First-principles data

formula, symmetry, case, functional, result
BaPdSn3, I4mm, (112) surface, r²SCAN+rVV10, surface energy 0.80 J/m2
Nb-doped (10^18 cm⁻³) WS2 alloyed with 40% WSe2 and grown at 1100 °C with an anion share of 0.1, -, -, VASP (PBEsol), log₁₀ of the valence-band hole concentration in cm⁻³ 17.65; acceptor ionization energy EA 0.0974 eV; log10 concentration at the solubility limit (at./cm³) 20.79; thermodynamic supersaturation -1.25 eV
Mg4Te3Se, P-4m2, -, HSE, calculated electronic band gap 3.06 eV
Ba1 Ca1 Ge2 Mg1, "Amm2, no. 38", -, r²SCAN, formation enthalpy -0.65 eV per atom
"Si: the Si(001) surface with 1 B, 2 P and 1 H added, structure c62e81", -, -, our DFT code (PBEsol), energy relative to the initial configuration -1.69 eV
4H-SiC grown at T = 2200 °C with anion share 0.8 and doped with Al to 10^20.5 cm^-3, -, -, VASP (PBEsol), log₁₀ of the valence-band hole concentration in cm⁻³ 20.50; log10 concentration at the solubility limit (at./cm³) 20.68; thermodynamic supersaturation -0.176 eV
FeBrCl, P2221, -, r²SCAN, ρ 3.34 g cm⁻³; formation energy ΔEcp relative to the most competing phases 51 meV atom⁻¹; E_coh 3.29 eV per atom
La2 O5 Th1, "R-3m, no. 166", -, r²SCAN, cell volume per atom 15.8 Å³/atom